compound  system  method  remark  result
monoclinic zirconia  Sc atom occupying a Zr lattice site adjacent to the H interstitial, charge 0, C1 symmetry, atom: the defect's H, with 1 O and 1 Sc as neighbours  r²SCAN  -  Einstein wavenumber ν̃_E in the stiffest direction with the remaining atoms held fixed 3304 cm⁻¹; middle principal Einstein frequency of the atom with the rest of the lattice held fixed 899 cm⁻¹; lowest principal Einstein frequency of the atom with the rest of the lattice held fixed 790 cm⁻¹
a-In-Zn-O (cation ratio In:Zn = 1:3)  O atom (bonded to 2 In and 2 Zn; 3.28 Å from the defect) at an O vacancy (charge 0; the missing O was bonded to 1 In and 3 Zn; nearest metals Zn at 1.8 Å, Zn at 1.8 Å, Zn at 1.8 Å, In at 2.2 Å and Zn at 3.1 Å)  r²SCAN  such values missed their lab check; a learned potential made the glass; includes a lasting rearrangement of the glass  nuclear quadrupole coupling constant C_Q of ¹⁷O 1.68 MHz; quadrupole asymmetry parameter η 0.73
gaseous ZrHF⁻  doublet, anion of: fluorohydridozirconium  ωB97X-D3(BJ)  -  ω_harm (mode 1 of 3, numbered by increasing wavenumber) 277 cm⁻¹; ω_harm (mode 2 of 3, numbered by increasing wavenumber) 577 cm⁻¹; ω_harm (mode 3 of 3, numbered by increasing wavenumber) 1423 cm⁻¹
disordered RuO2 layer on Ru(0001), with 3.8 OH per nm² (a model of ruthenium's native oxide) versus amorphous SiO2 with 4.1 OH per nm²  initial uptake of HfCl4 after the inhibitor aniline (100 Pa; a layer with a one-molecule gap in each cell wherever it stays), at 10 Pa precursor  transition-state theory on rev-vdW-DF2//r2SCAN+rVV10 (no better than guessing on published processes)  this method missed its lab check on sticking probabilities; first steps on ideal surfaces, not a film's selectivity; one patch of a glass that a learned potential made; the slab has a lower form; this approach missed its lab check on selectivity; uptake on oxidised Ru may be too high  log₁₀ of the uptake-rate ratio of oxidized Ru to SiO2 at 150 °C 0.1; log₁₀ of the uptake-rate ratio of oxidized Ru to SiO2 at 250 °C 0.4; log₁₀ of the uptake-rate ratio of oxidized Ru to SiO2 at 350 °C 0.8
sphalerite zinc telluride  Cd atom occupying a Zn lattice site, charge q = 0, n_def = 1×10²⁰ cm⁻³  r2SCAN + T-matrix and Boltzmann transport  this method missed its lab check; a lower structure may have been missed; this charge state may not be the stable one  loss of lattice thermal conductivity (LTC) at 300 K 19 %; extra thermal resistivity at T = 300 K 13 m K/kW
the gas-phase ion-pair formation e⁻ + SnMe3(GeH3) → SnMe3⁺ + GeH3⁻ + e⁻  -  ωB97M-V//ωB97X-D3(BJ)  not checked against measurements  0 K thermochemical threshold energy 7.43 eV
gas-phase reaction Al(CH3)F2 → AlF2 + CH3  -  CCSD(T)//PBE0-D3(BJ)  not checked against measurements  enthalpy of reaction at 298 K 353.9 kJ mol⁻¹
clean anatase TiO2(101) with adsorbed N2O  0.86 intact molecules per nm²  HSE06-D3//r2SCAN+rVV10  -  adsorption energy E_ads (negative = exothermic) -0.46 eV